Simulation summary

HSE06 (partly with r2SCAN force constants) + T-matrix and Boltzmann transport gives the point defect In_C in 4H-SiC [P6₃mc, no. 186] (4H polytype, C(h) site, q = -1, no phonon-carrier scattering, defect concentration 1×10²⁰ cm⁻³, directionally averaged) (remark: the same calculation in r2SCAN missed its lab check on dopants that give free carriers; the defect's scattering is probably a little low; from a small supercell, whose images affect the defect strongly) a κ_L (300 K, boundary MFP 20 nm) of 23.7 W/(m K), a κ_L (300 K, boundary MFP 100 nm) of 47.7 W/(m K) and a κ_L (300 K, boundary MFP 1000 nm) of 75.4 W/(m K). PBEsol (partly with r2SCAN force constants) + T-matrix and Boltzmann transport predicts that the point defect Na_Al in wurtzite AlN (-2 charge state, 1 × 10²⁰ defects per cm³, excluding scattering by free carriers, isotropic average) (remark: the same calculation in r2SCAN missed its lab check on dopants that give free carriers; the defect's scattering is probably a little low) has a κ_L (300 K, boundary MFP 20 nm) of 27.0 W/(m K), a κ_L (300 K, boundary MFP 100 nm) of 55.5 W/(m K) and a κ_L (300 K, boundary MFP 1000 nm) of 97.9 W/(m K).